First-principles data

r2SCAN+SOC gives CdInPS (R3m) a Seebeck coefficient S_a of the undoped material at 600 K of -530 μV K⁻¹, a Seebeck coefficient S_a of the undoped material at 900 K of -327 μV K⁻¹, a Seebeck tensor component S_cc at 600 K without doping of -924 μV K⁻¹ and a Seebeck tensor component S_cc at 900 K without doping of -613 μV K⁻¹.
HSE06+SOC predicts that Ag3LiO2 (Ibam) has a Seebeck coefficient S of the undoped material at 900 K of -209 μV K⁻¹.